Calculated properties

orthorhombic Mg2CdHgS2Se2 [No. 25], biaxially strained by -1.5% in the (010) plane; GGA-PBEsol (remark: without LO-TO splitting); ω_max(Γ): 348 cm⁻¹
trigonal TiMoTaSe6 [No. 156]; r2SCAN+rVV10 (remark: without LO-TO splitting); ω_max(Γ): 337 cm⁻¹
ZnSnSb2 [I-42d], -1% uniaxial strain along [110]; SOGGA (remark: without LO-TO splitting); ω_max(Γ): 209 cm⁻¹
orthorhombic ZrPtPdAu [No. 47]; HSE (remark: doubtful: it relaxed to a cell whose proportions differ from the given one's by over 8%; without LO-TO splitting); ω_max(Γ): 166 cm⁻¹
trigonal ZrTi4NbN6 [No. 156]; PET-OMAD-S (machine-learned potential) (remark: without LO-TO splitting); ω_max(Γ): 611 cm⁻¹
In4GaN3As2 [R3m]; r²SCAN (remark: without LO-TO splitting); ω_max(Γ): 539 cm⁻¹
orthorhombic LaBrI2 [No. 63], biaxially strained by -1.5% in the (010) plane; r2SCAN+D3(BJ) (remark: without LO-TO splitting); ω_max(Γ): 167 cm⁻¹
tetragonal VNbWC3 [No. 107], +1% strain applied along the [100] axis; PET-MAD-S 1.6 (machine-learned potential) (remark: without LO-TO splitting); ω_max(Γ): 723 cm⁻¹
cubic ZrAuIn [No. 216]; GAM (remark: without LO-TO splitting); ω_max(Γ): 156 cm⁻¹
tetragonal Cs2AlH5 [No. 123]; GGA-PBEsol (remark: without LO-TO splitting); ω_max(Γ): 1469 cm⁻¹
damiaoite (PtIn2), +2.4% (111) biaxial strain, out-of-plane dimension fixed; GGA-PBEsol (remark: without LO-TO splitting); ω_max(Γ): 126 cm⁻¹
tetragonal V2Pt3Zn [No. 123], -0.75% strain applied along the [001] axis; HSE (remark: without LO-TO splitting); ω_max(Γ): 314 cm⁻¹